C2CoRh4Sc3 (space group P4/mbm); PBE; magnetic moment: 0.00 μB/atom
In6MgSc (space group P4/mmm); PET-OMat-S (machine-learned potential); shear modulus (Hill average): 13.22 GPa; Young's modulus (Hill average): 36.38 GPa; elastic constant C11: 70.43 GPa; elastic constant C12: 37.82 GPa; elastic constant C13: 40.73 GPa; elastic constant C33: 61.70 GPa